Simulation summary

At the PBEsol level, monoclinic SrPb$_{3}$Cu$_{2}$O$_{6}$ (space group C2) (remark: doubtful: the cell and its end members may not have kept one structure) shows an E$_{mix}$ (ref. Sr$_{2}$CuO$_{3}$ and Pb$_{2}$CuO$_{3}$, both Immm) of -9.299 meV atom⁻¹.